Simulation summary

r2SCAN predicts that interstitial Fe in SrBiO3 (P21/c) has an excess volume of the cell with one added Fe atom over the pristine cell of 36.4 Å³ and a total magnetic moment of the cell with one extra Fe atom relative to the pristine cell of 4 Bohr magnetons.

r2SCAN predicts that an interstitial Fe atom in HgZn2O3 (Fdd2) has an excess volume of the cell with one added Fe atom over the pristine cell of 20.5 Å³ and a total magnetic moment of the cell with one extra Fe atom relative to the pristine cell of 4.19 Bohr magnetons.

r2SCAN predicts that a Fe interstitial in Fe7Co (Im-3m) has an excess volume of the cell with one added Fe atom over the pristine cell of 21.7 Å³ and a total magnetic moment of the cell with one extra Fe atom relative to the pristine cell of 3.2 Bohr magnetons.